First-principles data

Within PBEsol, HfAg<sub>5</sub> in No. 123 is found to have a K<sub>0</sub> of 118 GPa. Pd<sub>7</sub>Zn in No. 139 was studied in PET-OMAD-S (machine-learned potential), where its K<sub>0</sub> equals 185 GPa. Within MACE-MPA-0 (machine-learned potential), TiNb<sub>2</sub>Co<sub>6</sub>Ga<sub>3</sub> in No. 71 is found to have a K<sub>0</sub> of 202 GPa. Within PBEsol, TiAuZnGa in No. 47 is found to have a K<sub>0</sub> of 135 GPa.